Formula & Case & Theory & Remark & ¹⁷O QCC (C_Q) [MHz] \\
\hline
glassy InGaZnO$_{4}$ & O atom (bonded to 1 In and 2 Ga; 3.38 Å from the defect) at an O vacancy (charge 0; the missing O was bonded to 1 In, 1 Ga and 1 Zn; nearest metals In at 1.6 Å, Ga at 1.6 Å, Zn at 2.7 Å, Zn at 3.1 Å and Ga at 3.4 Å) & HSE06 on r²SCAN geometries & such values missed their lab check; a learned potential made the glass; the sign means little, as η is near 1 & 4.62 \\